Simulation summary

formula & space group & system & method & calculated widest gap near the Fermi level [eV] & calculated gap between filled and empty levels [eV] \\
\hline
Cu$_{2}$RbBr$_{3}$ & Cmcm, #63 & - & r2SCANh & 3.037 & 3.037 \\
ilmenite-type ZnSiO3 & R-3 & Se substituting for Si, 1 in 14 & hybrid DFT (HSE06) & 4.123 & 4.123 \\